First-principles data

r2SCAN+rVV10 with HSE06 band edges predicts that a W-for-Nb substitution in Au₃NbTe₄ (space group P4̄3m) has a number of unpaired electrons per defect of charge +1 of 0.00 and a number of unpaired electrons per defect of charge 0 of 1.
r2SCAN with HSE06 band edges predicts that Sr vacancy in Ruddlesden-Popper Sr2SnO4 (space group I4/mmm) has a number of unpaired electrons per defect of charge +1 of 1, a number of unpaired electrons per defect of charge 0 of 0.00, a number of unpaired electrons per defect of charge -1 of 1 and a number of unpaired electrons per defect of charge -2 of 0.00.
r2SCAN with HSE06 band edges gives an Ag vacancy in epsilon-Ag₂V₄O₁₁ (remark: further charges may be stable) a number of unpaired electrons per defect of charge 0 of 1 and a number of unpaired electrons per defect of charge -1 of 0.00.
r2SCAN with HSE06 band edges predicts that an Al-for-Sn substitution in langasite-type La₃Ga₅SnO₁₄ (remark: By its imaginary polar vibration the perfect crystal would distort at 0 K, and these numbers are for the undistorted form) has a number of unpaired electrons per defect of charge +2 of 1, a number of unpaired electrons per defect of charge 0 of 1 and a number of unpaired electrons per defect of charge -1 of 0.00.
r2SCAN with HSE06 band edges gives a Mg vacancy in Mg₃Al₂Si₃O₁₂ garnet (remark: further charges may be stable) a number of unpaired electrons per defect of charge +2 of 0.00, a number of unpaired electrons per defect of charge 0 of 0.00, a number of unpaired electrons per defect of charge -1 of 1 and a number of unpaired electrons per defect of charge -2 of 0.00.
r2SCAN with HSE06 band edges predicts that an Al-for-Ge substitution in Sr₃GeO₅ (space group P4/ncc) (remark: further charges may be stable) has a number of unpaired electrons per defect of charge 0 of 1 and a number of unpaired electrons per defect of charge -1 of 0.00.
r2SCAN+rVV10 with HSE06 band edges gives a S vacancy in YGaS₃ (space group Ama2) (4b position, fractional coordinates 0.25, 0.07, 0.71) a number of unpaired electrons per defect of charge +2 of 0.00, a number of unpaired electrons per defect of charge 0 of 0.00, a number of unpaired electrons per defect of charge -1 of 1 and a number of unpaired electrons per defect of charge -2 of 0.00.
r2SCAN+rVV10 with HSE06 band edges gives a Br-for-Se substitution in AgInP₂Se₆ (space group P3̄1c) a number of unpaired electrons per defect of charge +1 of 0.00, a number of unpaired electrons per defect of charge 0 of 1 and a number of unpaired electrons per defect of charge -1 of 0.00.